Task: estimate the r²SCAN, for the best-conducting or the mean polarisation result for 2H-tantalum(IV) selenide (space group P6₃/mmc, #194).
Answer: lowest plasmon excitation energy (polarization-averaged or polarized along the best-conducting direction) 0.99 eV

Task: estimate the Boltzmann equation in r²SCAN+rVV10 result for CuGePS (space group R3m).
Answer: r2SCAN BTE coherent share of κ_lat at 300 K 0.42 % and average relative linewidth ⟨Γ/ω⟩ at 300 K from the r2SCAN phonon Boltzmann equation 1.11 %

Task: estimate the HSE06 result for Al2BiAs (space group I-42d).
Answer: calculated VBM–CBM gap 1.40 eV

Task: estimate the r²SCAN+rVV10 result for the (0001) facet of In3 Ir2 Li3 (space group R3m, #160).
Answer: specific surface energy 1.10 J/m2